DFT results

Task: estimate the rev-vdW-DF2 result for an adatom of Na on free-standing monolayer 2H-WSe2 (remark: depends on the cell's size; not checked against measurements).
Answer: E_form (neutral, bcc Na reference) 0.26 eV

Task: estimate the rev-vdW-DF2 result for S-substitutional O in freestanding ML 1T-SnS₂ (remark: not checked against measurements).
Answer: neutral formation energy from O₂ gas and α-S -1.48 eV

Q: What does rev-vdW-DF2 give for Ta on Zr's site beside an adatom of H in free-standing monolayer 1T-ZrS2 (remark: a lower bound, as the guest's own compounds aren't counted; not checked against measurements)?
A: The formation energy E_f (q = 0, Zr-rich, μ_Ta from bcc Ta, μ_H from H₂ gas) is 2.68 eV and the formation energy E_f (q = 0, S-rich, μ_Ta from bcc Ta, μ_H from H₂ gas) is -2.02 eV.

Q: What does hybrid DFT (HSE06) give for Sn-substitutional Bi in freestanding ML 1T-SnSe₂ (remark: a lower bound, as the guest's own compounds aren't counted; not checked against measurements)?
A: The E_form (neutral, Sn-rich, solid Bi reservoir) is 1.16 eV and the E_form (neutral, Se-rich, solid Bi reservoir) is -0.06 eV.

Task: estimate the hybrid DFT (HSE06) result for copper ad-atom on a single freestanding sheet of 2H-phase MoS₂ (remark: not checked against measurements).
Answer: uncharged-defect formation energy (μ_Cu from bulk fcc Cu) 2.12 eV

Q: What does rev-vdW-DF2 give for a vacancy on an outer site of N in free-standing monolayer MoSi2N4 (remark: not checked against measurements)?
A: The E^f[D^0] with N₂(g) as the reservoir is 5.24 eV.

Q: What does hybrid DFT (HSE06) give for an isolated S adatom on a freestanding 2H-phase WS₂ monolayer biaxially stretched by 4% (remark: not checked against measurements)?
A: The neutral formation energy referenced to α-S is 1.24 eV, the ΔEf, neutral charge state, W-rich conditions is 2.53 eV and the ΔEf, neutral charge state, S-rich conditions is 1.24 eV.

Q: What does r2SCAN+rVV10 give for Te-substitutional F in freestanding ML 2H-WTe₂ (remark: not checked against measurements)?
A: The neutral defect formation energy referenced to F₂ gas and solid Te is -1.04 eV.

Task: estimate the hybrid DFT (HSE06) result for a vacancy of N in free-standing monolayer ZrNCl (β) (remark: depends on the cell's size; not checked against measurements).
Answer: E^f[D^0] with N₂(g) as the reservoir 3.24 eV

Q: What does hybrid DFT (HSE06) give for free-standing 1T-PtSe₂ monolayer with an Ni interstitial inside the layer (remark: a hybrid suits the metal reservoir poorly; not checked against measurements)?
A: The uncharged-defect formation energy (μ_Ni from bulk fcc Ni) is 1.51 eV.

Q: What does hybrid DFT (HSE06) give for F replacing one Se atom in an isolated Janus MoSSe monolayer of 2H type (remark: not checked against measurements)?
A: The neutral defect formation energy referenced to F₂ gas and solid Se is -0.71 eV.

Q: What does rev-vdW-DF2 give for H substituting for Se in free-standing monolayer InSe (remark: a lower bound, as the guest's own compounds aren't counted; not checked against measurements)?
A: The formation energy of the neutral defect under In-rich conditions, with μ_H referenced to H₂ gas is 1.71 eV and the formation energy of the neutral defect under Se-rich conditions, with μ_H referenced to H₂ gas is 2.60 eV.

Q: What does rev-vdW-DF2 give for F_P point defect in unsupported 1L black phosphorus (remark: not checked against measurements)?
A: The formation energy when neutral (from F2 gas and black P) is -1.73 eV and the formation energy when neutral (with P from the monolayer itself and the rest from the elements) is -1.62 eV.

Q: What does hybrid DFT (HSE06) give for a free-standing 1T-ZrSe₂ monolayer with one Zr atom replaced by vanadium (remark: depends on the cell's size; a hybrid suits the metal reservoir poorly; not checked against measurements)?
A: The formation energy when neutral (from bcc V and hcp Zr) is 2.34 eV.

Q: What does rev-vdW-DF2 give for W_Mo–V_Se complex in free-standing monolayer 2H-MoSe₂ (remark: a lower bound, as the guest's own compounds aren't counted; not checked against measurements)?
A: The neutral dopant formation energy in Mo-rich conditions with bcc W as the dopant reference is 2.08 eV and the neutral dopant formation energy in Se-rich conditions with bcc W as the dopant reference is 1.15 eV.

Q: What does hybrid DFT (HSE06) give for Ge on Te's site in free-standing monolayer 2H-MoTe2 (remark: a lower bound, as the guest's own compounds aren't counted; not checked against measurements)?
A: The ΔEf, neutral charge state, Mo-rich, Ge supplied by diamond-cubic Ge is 1.16 eV and the ΔEf, neutral charge state, Te-rich, Ge supplied by diamond-cubic Ge is 1.66 eV.